Calculated properties

r2SCAN+rVV10 gives ordered Ga0.8Al0.2N (space group P-4m2) a lowest optical vibration at Γ of 76 cm⁻¹ and a highest vibration at Γ, with the longitudinal shift of 851 cm⁻¹.
r2SCAN gives E-type Gd2Si2O7 (space group Pnma) a lowest optical vibration at Γ of 65 cm⁻¹.
r2SCAN+U gives MgNiScTaO6 (space group R3) a lowest optical vibration at Γ of 188 cm⁻¹.